Calculated properties

r2SCAN predicts that bcc-Mo bicrystal, asymmetric Σ23 (5 1̄4 3)/(5̄ 1̄3 6), 40.5°, with C interstitial at the boundary (stability rank 52 (of 82 sites, from the most stable down) by ML interatomic potential, 0.66 solute atoms per nm² of area) (remark: not checked against measurements) has a solute segregation energy with respect to the most stable solute site in bulk Mo (negative for attraction) of -0.94 eV.